Computed values

## BaAg3Al5 (021) in No. 63
DFT (PBEsol) results
E_surf: 1.0 J/m2

## Er3TlS in Pnma, (203) surface
DFT (r2SCAN) results
E_surf: 1.1 J/m2

## Ga2Te5 in C2/m, (10-1) surface
r²SCAN+rVV10 results
E_surf: 0.2 J/m2

## KCuTe (11-23) in No. 194
DFT (r2SCAN) results
E_surf: 0.4 J/m2

## AgGaSnS4 (114) in No. 82
r²SCAN+rVV10 results
E_surf: 0.7 J/m2

## CaGa5O8 (111) in No. 216
DFT (r2SCAN) results
E_surf: 0.2 J/m2

## Ba2ZnSb2 (130) in No. 72
DFT (r2SCAN) results
E_surf: 0.5 J/m2

## HfZr7 in Immm, (110) surface
DFT (r2SCAN) results
E_surf: 1.9 J/m2

## BiInO2 (20-1) in No. 11
r²SCAN+rVV10 results
E_surf: 0.7 J/m2

## CuAl2-type Fe2B (312)
DFT (r2SCAN) results
E_surf: 2.7 J/m2

## Fe3Ni2 (107) in No. 139
DFT (r2SCAN) results
E_surf: 2.5 J/m2

## Ti4Ga5 (411) in No. 139
DFT (r2SCAN) results
E_surf: 1.7 J/m2

## Ca3Au2Bi2 (061) in No. 65
DFT (PBEsol) results
E_surf: 0.7 J/m2

## CuCd2InS4 (101) in No. 121
r²SCAN+rVV10 results
E_surf: 0.7 J/m2

## SrLa2Te4 (213) in No. 122
r²SCAN+rVV10 results
E_surf: 0.7 J/m2

## Pd2Se (211) in No. 62
DFT (r2SCAN) results
E_surf: 0.6 J/m2

## Zr4AlC3 (10-11) in No. 194
DFT (r2SCAN) results
E_surf: 2.1 J/m2

## B20 CrSi (111)
DFT (r2SCAN) results
E_surf: 2.1 J/m2

## La2PtO4 (001) in No. 139
DFT (r2SCAN) results
remark: perhaps lowered by a distortion
E_surf: 1.2 J/m2

## Nb5Al (110) in No. 65
DFT (r2SCAN) results
E_surf: 2.3 J/m2

## TaMo7 (105) in No. 71
DFT (r2SCAN) results
E_surf: 3.3 J/m2

## InSnSb in P3m1, (01-11) surface
r²SCAN+rVV10 results
E_surf: 0.5 J/m2

## NaLiZn3O4 (010) in No. 8
DFT (r2SCAN) results
E_surf: 1.0 J/m2

## Sc3CrO6 in R-3, (0001) surface
DFT (r2SCAN) results
E_surf: 1.6 J/m2

## SbP2O7 (100) in No. 14
DFT (r2SCAN) results
remark: perhaps lowered by a distortion
E_surf: 0.9 J/m2

## YB6 (100) in No. 221
DFT (r2SCAN) results
E_surf: 2.1 J/m2

## TlPaO3 (110) in No. 221
DFT (PBEsol) results
E_surf: 0.9 J/m2

## ZrRhBi (331) in No. 216
DFT (r2SCAN) results
remark: may be polar
E_surf: 1.7 J/m2

## high-temperature BaSiO3 (001)
DFT (r2SCAN) results
E_surf: 0.5 J/m2

## Al5As3Se3 in Pmm2, (110) surface
r²SCAN+rVV10 results
E_surf: 1.0 J/m2

## TlIn2GaTe4 (001) in No. 23
DFT (r2SCAN) results
E_surf: 0.2 J/m2

## NaZn2Al4 (100) in No. 65
DFT (r2SCAN) results
E_surf: 0.8 J/m2